Computed values

| Crystal | Theory | Remark | Dimer formation energy from two monomers per dimer, negative if bound [eV] |
|---|---|---|---|
| gaseous InF(C2H5)2 | rev-vdW-DF2//r2SCAN+rVV10 | only r2SCAN+rVV10 has a lab check's verdict | -1.78 |
| gaseous GaH2F | RPBE//r2SCAN+rVV10 | only r2SCAN+rVV10 has a lab check's verdict | -1.21 |